Calculated properties

According to HSE06-D3(BJ)//r2SCAN+rVV10, the etch step (*Ge)2(*SiH)Ge(OH) + H2O(g) + H2O(g) → (*Ge)2Ge(OH)2 + *SiH2 + H2O(g) (H2O breaking the Ge-Si dimer bond, with a second H2O as the proton's relay) on Si0.5Ge0.5(100)-(2×1), with one H on each dimer atom (1.22 nm² cell) (remark: not checked against measurements; one random arrangement of the alloy) has a total adsorption energy of both molecules before reaction, negative if bound of -0.84 eV, a ΔE (separated reactants → separated products) of -0.27 eV, a reaction energy to the adsorbed products, referenced to the separated reactants, excluding desorption of -0.50 eV and an E_des of the gaseous product of 0.23 eV.
According to r2SCAN+rVV10, the etch step (*O)(*Si)(*SiH)SiF + HF(g) + H2O(g) → (*O)(*SiH)SiF2 + *SiH + H2O(g) (HF breaking the Si-Si back bond, with H2O as the proton's relay; O inserted in one of its back bonds) on dimerized Si(100)-(2×1) with one terminal Si-H bond per dimer atom (periodic slab with a lateral area of 1.18 nm²) (remark: not checked against measurements) has a total adsorption energy of the two co-adsorbed reactants (negative for exothermic adsorption) of -0.94 eV, a ΔE_rxn with reactants and products at infinite separation of -1.54 eV, an E(adsorbed products) − E(separated reactants) of -1.88 eV and a desorption energy of the gas-phase product of 0.34 eV.
At the HSE06-D3(BJ)//r2SCAN+rVV10 with a CCSD(T) cluster correction level, the etch step (*O)3Sn(OH) + HF(g) + H2O(g) → (*O)3SnF + H2O(g) + H2O(g) (HF replacing OH, with H2O as the proton's relay; Sn in place of the reacting Si atom) on hydroxylated α-cristobalite SiO2(101) (4.9 OH/nm², single silanols) (periodic slab with a lateral area of 1.63 nm²) (remark: not checked against measurements; a lower adsorbed state, with the proton already passed, may exist) shows a total adsorption energy of the two co-adsorbed reactants (negative for exothermic adsorption) of -1.41 eV.
According to rev-vdW-DF2//r2SCAN+rVV10, the etch step (*Ge)(*GeH)GeF2 + HF(g) + H2O(g) → (*Ge)GeF3 + *GeH2 + H2O(g) (HF breaking the Ge-Ge chain bond, with H2O as the proton's relay; once the site has reacted with 1 HF) on Ge(110) with a monolayer of H (one on each outermost Ge atom) (periodic slab with a lateral area of 1.36 nm²) (remark: not checked against measurements) has a total adsorption energy of the two co-adsorbed reactants (negative for exothermic adsorption) of -0.89 eV, a ΔE_rxn with reactants and products at infinite separation of 0.15 eV, an E(adsorbed products) − E(separated reactants) of -0.10 eV and a desorption energy of the gas-phase product of 0.25 eV.
According to HSE06-D3(BJ)//r2SCAN+rVV10 with a CCSD(T) cluster correction, the etch step (*N)3Si(NH2) + HF(g) + H2O(g) → (*N)2SiF(NH2) + *NH + H2O(g) (HF breaking the Si-N back bond, with H2O as the proton's relay) on non-crystalline Si3N4 with surface concentrations [NH2] = 4.3 nm⁻² and [NH] = 4.3 nm⁻² (at the Si atom initially coordinated to four N atoms at 1.72, 1.75, 1.77 and 1.77 Å, breaking the 1.77 Å bond, 1.16 nm² supercell) (remark: not checked against measurements; one patch of a glass that a learned potential made; one site of one small amorphous model; the surface is metastable, as it has a lower form) has a total adsorption energy of the two co-adsorbed reactants (negative for exothermic adsorption) of -1.15 eV.